First-principles data

When a C atom (bonded to 2 H, N and C; one of 6 alike) of intact adsorbed Al(NEt2)3 on OH-terminated α-cristobalite SiO₂(101) bearing 4.9 single Si–OH groups per square nanometer (coverage = 0.61/nm2) is calculated with HSE06 ΔSCF on r2SCAN+rVV10 geometries (remark: not checked against measurements; at best metastable, as a reacted form is lower), the core-level C 1s binding-energy shift (relative to C bonded to 2 H, N and C in gaseous Al(NEt2)3) is -0.07 eV.